Computed values

Calculations on the 121Sb Mössbauer spectrum of BaIrSb in P213 with r2SCAN+rVV10 yield a chemical isomer shift of antimony with respect to InSb of 1.77 mm/s, a Sb quadrupole coupling constant of -7.05 mm/s, an antimony electric field gradient (Vzz) of 16.1 ×10²¹ V/m² and a ηQ(Sb) of 0.00.
With DFT-r2SCAN, we obtain for the 121Sb Mössbauer spectrum of Sc10Ge3Sb3 in P-62m a chemical isomer shift of antimony with respect to InSb of 1.72 mm/s, a Sb quadrupole coupling constant of -4.60 mm/s, an antimony electric field gradient (Vzz) of 10.5 ×10²¹ V/m² and a ηQ(Sb) of 0.09.
With r2SCAN+rVV10, we obtain for the 121Sb Mössbauer spectrum of RbGeSbTe3 in P21/m a chemical isomer shift of antimony with respect to InSb of -7.00 mm/s, a Sb quadrupole coupling constant of -1.04 mm/s, an antimony electric field gradient (Vzz) of 2.38 ×10²¹ V/m² and a ηQ(Sb) of 0.81.
Calculations on the 121Sb Mössbauer spectrum of Hf5SnSb2 in I4/mcm with DFT-r2SCAN yield a chemical isomer shift of antimony with respect to InSb of 2.47 mm/s, a Sb quadrupole coupling constant of -6.85 mm/s, an antimony electric field gradient (Vzz) of 15.6 ×10²¹ V/m² and a ηQ(Sb) of 0.39.
With r2SCAN+rVV10, we obtain for the 121Sb Mössbauer spectrum of VSbS4 in C2/m a chemical isomer shift of antimony with respect to InSb of 0.52 mm/s, a Sb quadrupole coupling constant of 1.48 mm/s, an antimony electric field gradient (Vzz) of -3.37 ×10²¹ V/m² and a ηQ(Sb) of 0.61.
Calculations on the 121Sb Mössbauer spectrum of CaGaSbO5 in C2/c with DFT-r2SCAN yield a chemical isomer shift of antimony with respect to InSb of 8.64 mm/s, a Sb quadrupole coupling constant of 1.37 mm/s, an antimony electric field gradient (Vzz) of -3.12 ×10²¹ V/m² and a ηQ(Sb) of 0.60.
With r2SCAN+rVV10, we obtain for the 121Sb Mössbauer spectrum of Na4Y3SbTe8 in R-3m a chemical isomer shift of antimony with respect to InSb of -7.13 mm/s, a Sb quadrupole coupling constant of 1.15 mm/s, an antimony electric field gradient (Vzz) of -2.63 ×10²¹ V/m² and a ηQ(Sb) of 0.00.
Calculations on the 121Sb Mössbauer spectrum of GaTiSbO6 in P42nm with DFT-r2SCAN yield a chemical isomer shift of antimony with respect to InSb of 8.33 mm/s, a Sb quadrupole coupling constant of 1.97 mm/s, an antimony electric field gradient (Vzz) of -4.50 ×10²¹ V/m² and a ηQ(Sb) of 0.20.
With DFT-r2SCAN, we obtain for the 121Sb Mössbauer spectrum of RhPt14Sb in Cmmm a chemical isomer shift of antimony with respect to InSb of 1.43 mm/s, a Sb quadrupole coupling constant of 4.13 mm/s, an antimony electric field gradient (Vzz) of -9.42 ×10²¹ V/m² and a ηQ(Sb) of 0.71.
Calculations on the 121Sb Mössbauer spectrum of CoSbAsO6 in P-31c with DFT-r2SCAN yield a chemical isomer shift of antimony with respect to InSb of 7.83 mm/s, a Sb quadrupole coupling constant of -3.15 mm/s, an antimony electric field gradient (Vzz) of 7.19 ×10²¹ V/m² and a ηQ(Sb) of 0.00.
Calculations on the 121Sb Mössbauer spectrum of KSb(PO4)2 in R-3 with DFT-r2SCAN yield a chemical isomer shift of antimony with respect to InSb of 9.32 mm/s, a Sb quadrupole coupling constant of 0.45 mm/s, an antimony electric field gradient (Vzz) of -1.02 ×10²¹ V/m² and a ηQ(Sb) of 0.00.
Calculations on the 121Sb Mössbauer spectrum of Tl2BiSbS4 in Imma with r2SCAN+rVV10 yield a chemical isomer shift of antimony with respect to InSb of -8.45 mm/s, a Sb quadrupole coupling constant of -0.62 mm/s, an antimony electric field gradient (Vzz) of 1.41 ×10²¹ V/m² and a ηQ(Sb) of 0.07.
Calculations on the 121Sb Mössbauer spectrum of Ca2Pd2Sb in C2/c with DFT-r2SCAN yield a chemical isomer shift of antimony with respect to InSb of 1.62 mm/s, a Sb quadrupole coupling constant of -4.66 mm/s, an antimony electric field gradient (Vzz) of 10.6 ×10²¹ V/m² and a ηQ(Sb) of 0.25.
With DFT-r2SCAN, we obtain for the 121Sb Mössbauer spectrum of Zr3Sb in I-4 a chemical isomer shift of antimony with respect to InSb of 2.20 mm/s, a Sb quadrupole coupling constant of -2.43 mm/s, an antimony electric field gradient (Vzz) of 5.54 ×10²¹ V/m² and a ηQ(Sb) of 0.08.
With DFT-r2SCAN, we obtain for the 121Sb Mössbauer spectrum of Ca2Ni4Ge3Sb in P-4m2 a chemical isomer shift of antimony with respect to InSb of 1.33 mm/s, a Sb quadrupole coupling constant of 8.79 mm/s, an antimony electric field gradient (Vzz) of -20.0 ×10²¹ V/m² and a ηQ(Sb) of 0.00.
With DFT-r2SCAN, we obtain for the 121Sb Mössbauer spectrum of Zr3Sn4Sb2 in C2 a chemical isomer shift of antimony with respect to InSb of -0.14 mm/s, a Sb quadrupole coupling constant of 6.53 mm/s, an antimony electric field gradient (Vzz) of 14.9 ×10²¹ V/m² and a ηQ(Sb) of 0.98.